DFT results

[DFT (PBEsol)] rocksalt YAs, (001)-oriented surface, 17.5 Å thick film: DOS near E_F (about ±0.2 eV) = 0.105 states/eV per atom
[r2SCAN+rVV10] Ti3In, thin (0001)-oriented layer, slab thickness of about 7 Å: DOS near E_F (about ±0.2 eV) = 2.042 states/eV per atom
[DFT (PBEsol)] NiHg2CdPb2 (R-3m), (11-20)-oriented surface, 7.0 Å thick film: DOS near E_F (about ±0.2 eV) = 0.484 states/eV per atom
[DFT (PBEsol)] Pt2Rh (P-3m1), (0001)-oriented surface, 6.8 Å thick film: DOS near E_F (about ±0.2 eV) = 2.182 states/eV per atom
[RPBE] HfTiNbN3 (I4mm), (110)-oriented surface, 6.6 Å thick film: DOS near E_F (about ±0.2 eV) = 0.422 states/eV per atom
[DFT (PBE)] PtTe2, thin (10-10)-oriented layer, ca. 14 Å thick, outermost tellurium exchanged for sulfur: DOS near E_F (about ±0.2 eV) = 0.523 states/eV per atom
[PBE+D4] ordered In0.5Ga0.5Bi (P-4m2), (001)-oriented surface, 9.5 Å thick film (remark: doubtful: the k-mesh, or the interpolation on it, may be too coarse): DOS near E_F (about ±0.2 eV) = 0.307 states/eV per atom
[DFT (LDA)] FeB-type TiSi (Pnma), (001) surface, 9.9 Å film: DOS near E_F (about ±0.2 eV) = 0.829 states/eV per atom
[DFT (PBEsol)] TiAl2, thin (010)-oriented layer, slab thickness of about 12 Å: DOS near E_F (about ±0.2 eV) = 0.475 states/eV per atom
[revPBE] TaNbAsP (Imm2), (100)-oriented surface, 8.4 Å thick film: DOS near E_F (about ±0.2 eV) = 0.613 states/eV per atom
[DFT (PBE)] Co, (0001) film, about 10 Å thick, with Pd for the outermost Co: DOS near E_F (about ±0.2 eV) = 1.070 states/eV per atom, spin polarisation in the vicinity of the Fermi level = -66.19 %, largest on-site spin moment = 1.753 μ_B
[optB86b-vdW] full-Heusler CrCo2Al: DOS near E_F (about ±0.2 eV) = 0.987 states/eV per atom, average v_F = 1.244 10⁵ m/s, spin polarisation in the vicinity of the Fermi level = 99.57 %, largest on-site spin moment = 1.496 μ_B
[PW91] YInN2 (P4/mmm), (110) surface, 7.2 Å film (remark: doubtful): DOS near E_F (about ±0.2 eV) = 0.077 states/eV per atom
[DFT (LDA)] CaCo2As2 (I4/mmm), (101)-oriented surface, 11.0 Å thick film: DOS near E_F (about ±0.2 eV) = 0.758 states/eV per atom, largest on-site spin moment = 0.001 μ_B, spin polarisation in the vicinity of the Fermi level = 8.76 %
[DFT (LDA)] rutile IrO2, (100)-oriented surface, 9.1 Å thick film: DOS near E_F (about ±0.2 eV) = 0.746 states/eV per atom
[optB88-vdW] rutile MoO2, (100)-oriented surface, 11.7 Å thick film: DOS near E_F (about ±0.2 eV) = 0.593 states/eV per atom, spin polarisation in the vicinity of the Fermi level = -6.99 %, largest on-site spin moment = 1.643 μ_B